Simulation summary

Co$_{3}$Fe (No. 47) was studied in DFT-PBEsol, where its average DOS within approximately ±0.2 eV of the Fermi level equals 1.001 states/eV per atom, its mean Fermi velocity ⟨v$_{F}$⟩ equals 3.047 10⁵ m/s, its electron spin polarization in an energy window around E$_{F}$ equals -55.64 % and its maximum atom-resolved spin moment equals 2.440 μB.
Cl$_{2}$Cu$_{2}$P$_{2}$Pb (No. 42) was studied in PBE+D3(BJ), where its average DOS within approximately ±0.2 eV of the Fermi level equals 0.431 states/eV per atom.
Within DFT (LDA), CMo$_{2}$Si (No. 166) is found to have an average DOS within approximately ±0.2 eV of the Fermi level of 0.723 states/eV per atom and a mean Fermi velocity ⟨v$_{F}$⟩ of 4.123 10⁵ m/s.
Within PBE+SOC, Zr2NS (P4/mmm) is found to have an average DOS within approximately ±0.2 eV of the Fermi level of 0.550 states/eV per atom and a mean Fermi velocity ⟨v$_{F}$⟩ of 7.788 10⁵ m/s.
H-phase CSTi$_{2}$ was studied in r²SCAN+rVV10, where its average DOS within approximately ±0.2 eV of the Fermi level equals 0.236 states/eV per atom.
Within DFT-PBEsol, B4 Ge1 Zn1 (#47) (on the lattice of ZnB4Sn) is found to have an average DOS within approximately ±0.2 eV of the Fermi level of 0.246 states/eV per atom.
InSe (No. 225) (lattice fixed to that of InTe) was studied in DFT-PBE, where its average DOS within approximately ±0.2 eV of the Fermi level equals 0.652 states/eV per atom, its mean Fermi velocity ⟨v$_{F}$⟩ equals 6.501 10⁵ m/s, its elastic tensor component C$_{11}$ equals 3.70 GPa, its elastic tensor component C$_{12}$ equals 25.02 GPa and its elastic tensor component C$_{44}$ equals 16.46 GPa.
CNZr$_{3}$ (No. 161) (ε$_{biax}$ = +1% in the (0001) plane) was studied in DFT-PBEsol, where its average DOS within approximately ±0.2 eV of the Fermi level equals 0.751 states/eV per atom, its strain energy equals 3.416 meV per atom and its average in-plane normal stress (+ tensile, − compressive) equals 3.862 GPa.
Si$_{4}$Ta$_{3}$Zr (No. 25) was studied in DFT (LDA), where its average DOS within approximately ±0.2 eV of the Fermi level equals 0.477 states/eV per atom.
Within DFT-PBE, Al$_{4}$RhRu$_{3}$ (No. 229) is found to have an average DOS within approximately ±0.2 eV of the Fermi level of 0.710 states/eV per atom, a modulus of rigidity (Hill average) of 105.4 GPa, an aggregate Young's modulus Y (VRH) of 269.5 GPa, an elastic tensor component C$_{11}$ of 320.2 GPa, an elastic tensor component C$_{12}$ of 144.2 GPa and an elastic tensor component C$_{44}$ of 118.9 GPa.
CoGa (Pm-3m) (on the lattice of CoFe) was studied in optB86b-vdW, where its average DOS within approximately ±0.2 eV of the Fermi level equals 0.503 states/eV per atom, its mean Fermi velocity ⟨v$_{F}$⟩ equals 3.001 10⁵ m/s and its maximum atom-resolved spin moment equals 0.000 μB.
SnSeTe (P-3m1) was studied in r²SCAN+rVV10, where its average DOS within approximately ±0.2 eV of the Fermi level equals 0.507 states/eV per atom.
HgZn2PSb (P4mm) (on the lattice of HgZn2PAs) was studied in PBE+D3(BJ) (remark: doubtful), where its average DOS within approximately ±0.2 eV of the Fermi level equals 0.356 states/eV per atom.
Within DFT-PBE, IrPd (No. 166) (biaxially strained by +2.4% in the (0001) plane, cell otherwise fixed) is found to have an average DOS within approximately ±0.2 eV of the Fermi level of 1.315 states/eV per atom, a mean Fermi velocity ⟨v$_{F}$⟩ of 3.750 10⁵ m/s, a strain energy of 29.54 meV per atom and an average in-plane normal stress (+ tensile, − compressive) of 12.38 GPa.
Fe$_{7}$Ni (No. 229) (uniaxial strain ε = -3% along [110]) was studied in DFT-PBE, where its average DOS within approximately ±0.2 eV of the Fermi level equals 0.999 states/eV per atom, its electron spin polarization in an energy window around E$_{F}$ equals -21.38 %, its maximum atom-resolved spin moment equals 2.529 μB, its strain energy equals 6.506 meV per atom and its uniaxial stress σ (positive in tension) equals -5.941 GPa.
MoN$_{2}$Nb (No. 164) (ε$_{biax}$ = -3% in the (0001) plane) was studied in DFT-PBEsol, where its average DOS within approximately ±0.2 eV of the Fermi level equals 0.448 states/eV per atom, its strain energy equals 42.59 meV per atom and its average in-plane normal stress (+ tensile, − compressive) equals -22.18 GPa.
GaAlBi2 (R3m) was studied in DFT (LDA) (remark: doubtful), where its average DOS within approximately ±0.2 eV of the Fermi level equals 0.068 states/eV per atom.
Within DFT-PBEsol, CaAu2Si2 (I4/mmm) (at 6 GPa) is found to have an average DOS within approximately ±0.2 eV of the Fermi level of 0.256 states/eV per atom.
Within optB88-vdW, hexagonal TaReS2Se2 (P-6m2, No. 187) is found to have an average DOS within approximately ±0.2 eV of the Fermi level of 0.723 states/eV per atom.
Within WC, AgAl$_{3}$Co$_{2}$ (No. 8) (under 4.5 GPa) is found to have an average DOS within approximately ±0.2 eV of the Fermi level of 0.536 states/eV per atom.
Within r²SCAN+rVV10, Ni3Zn3Ge2 (Pmm2) (+2.25% shear strain between [001] and [010]) is found to have an average DOS within approximately ±0.2 eV of the Fermi level of 0.369 states/eV per atom, a strain energy of 0.989 meV per atom and a shear stress of 1.126 GPa.
Within optB88-vdW, InSe$_{4}$Ta (No. 187) is found to have an average DOS within approximately ±0.2 eV of the Fermi level of 0.812 states/eV per atom.
Within revPBE, CoFe$_{3}$NiPt (No. 99) (ε$_{biax}$ = +0.5% in the (001) plane) is found to have an average DOS within approximately ±0.2 eV of the Fermi level of 0.886 states/eV per atom, an electron spin polarization in an energy window around E$_{F}$ of -64.38 % and a maximum atom-resolved spin moment of 2.810 μB.
AlBiInP (No. 160) (biaxially strained by -4.5% in the (0001) plane, cell otherwise fixed) was studied in DFT-PBE, where its average DOS within approximately ±0.2 eV of the Fermi level equals 0.032 states/eV per atom.